DFT results

compound	symmetry	method	B0 [GPa]	measured
YZnPO	R-3m	r2SCAN meta-GGA	108	-
NaNO2	C2/c	r2SCAN meta-GGA	29	NaNO2 (Imm2): bulk modulus = 21.9 GPa (single crystal, diamond-anvil single-crystal XRD)
U	Cmcm	r2SCAN meta-GGA	161	bulk modulus = 105 GPa (alpha, polycrystal, 298 K, alpha rolled at 630 C, ultrasonic)
MnAlSb2O6	P1	r2SCAN+rVV10	45	-
BaZn2P2	I4/mmm	r2SCAN meta-GGA	61	-
Ca2Y2SiS3	Pmmn	r2SCAN meta-GGA	66	-
V2CN	P63/mmc	r2SCAN meta-GGA	327	-
FeGeO3(OH)	P21	r2SCAN+U	182	-
Y3Zr2Si3	P63/mcm	DFT (PBE)	90	-
ScRhAs	P-62m	r2SCAN meta-GGA	158	-
K2NaAlAs2	Ibam	r2SCAN+rVV10	27	-
Ca2NiWO6	P21/c	r2SCAN+U	160	-
CeRhPt2	P-3m1	r2SCAN meta-GGA	188	-
Li3PS4	P-43m	r2SCAN meta-GGA	12	-
Ni2ZnGa	Fm-3m	r2SCAN meta-GGA	175	-
SrAgSi	P-6m2	r2SCAN meta-GGA	54	-